Calculations on interstitial zinc in zinc sulphide (ZnS) (P3m1) with r2SCAN with HSE06 band edges (remark: further charges may be stable) yield a transition level above valence band (+2/+1) of 2.27 eV, a transition level below conduction band (+2/+1) of 1.11 eV, a transition level above valence band (+1/0) of 2.36 eV and a transition level below conduction band (+1/0) of 1.02 eV.